Computed values

| compound | space group | theory | result |
|---|---|---|---|
| zircon-type ytterbium arsenate | - | r2SCAN | Vzz(As) -3.64 ×10²¹ V/m²; ηQ(As) 0.13; As quadrupolar coupling constant CQ (absolute value) 27.4 MHz; highest-frequency As NQR line 13.7 MHz; Vzz(O) 12.8 ×10²¹ V/m²; ηQ(O) 0.12 |
| Suzuki-type Li₆CoCl₈ | - | r2SCAN+U | rigidity modulus 20.3 GPa; Young's modulus E 49.9 GPa; Poisson ratio 0.23; ρ_calc 2.38 g/cm^3; bulk modulus 30.9 GPa; universal anisotropy index A^U 0.13 |
| AgInHfTe₃ | #11 | HSE06 | computed band-gap energy 0.45 eV |
| MgAl | #88 | r2SCAN | average partial charge on magnesium by Bader partitioning 1.47 e; average partial charge on aluminum by Bader partitioning -1.47 e |
| ScPt₂Cu | #47 | r2SCAN | electronic density of states N(EF) with SO coupling 0.29 per eV per atom; cohesive energy with SOC 5.40 eV atom⁻¹ |
| Sr₂Au₃ | #71 | r2SCAN | optical dielectric constant (real part, 633 nm) -7.5; imaginary part of the dielectric function at 633 nm 12 |
| MgTa2N3 | P63/mcm | r2SCAN | number of 5d electrons per tantalum atom in filled states 3.2; centroid of the occupied Ta 5d PDOS (EF = 0) -4.81 eV; number of 2p electrons per nitrogen atom in filled states 4.3; centroid of the occupied N 2p PDOS (EF = 0) -5.82 eV |
| TiNi₄Ir | #216 | r2SCAN | Ti 3d projected DOS at the Fermi level (states/eV per Ti atom) 0.47; Ni 3d projected DOS at the Fermi level (states/eV per Ni atom) 0.65; Ir 5d projected DOS at the Fermi level (states/eV per Ir atom) 0.81 |
| MnIr₂Zn | #225 | r2SCAN | unscreened intraband plasma energy 4.20 eV; first (lowest) plasmon energy 20.87 eV; solar absorptance of an opaque sample 41 %; daylight transmittance of a 10 nm film 17 %; ⟨ε2^inter⟩ (800–2500 nm) 33 |
| HfZr6In | P4/mmm | r2SCAN | average volume per atom 22.9 Å³/atom |
| CsSm₂Ag₃Te₅ | #63 | r2SCAN+rVV10 | normalized first moment of the occupied Te 5s projected density of states about the VBM -11.07 eV; number of 5p electrons per tellurium atom in filled states 4.7; normalized first moment of the occupied Te 5p projected density of states about the VBM -2.45 eV |
| MgMnSe2 | R-3m | r2SCAN shifted to the HSE06 gap | static index of refraction (electronic only) 2.63; electronic part of the relative permittivity (εel) 6.90; optical constant n at 589 nm 2.82; Δn(λ → ∞) 0.008; 589 nm birefringence 0.016; energy at which direct absorption first reaches 1 per micrometre 2.90 eV |
| In4Se3S2 | C2/m | r2SCAN+rVV10 | wavelength at the reflectance minimum 680 nm; reflectivity at the bottom of the spectral dip 12 % |
| KNa2GdI6 | C2 | r2SCAN+rVV10 | net spin moment 0.70 Bohr magnetons per atom |
| BaYBr₄ | #15 | r2SCAN+rVV10 | volume-normalised absorption cross-section of a small spherical particle in water over 400–700 nm 2.9 μm²/μm³; volume-normalised absorption cross-section of a small spherical particle in water over 700–1350 nm 16 μm²/μm³ |
| RhPd₂PtGa₂ | #26 | r2SCAN | optical dielectric constant (real part, 633 nm) -8.5; imaginary part of the dielectric function at 633 nm 24 |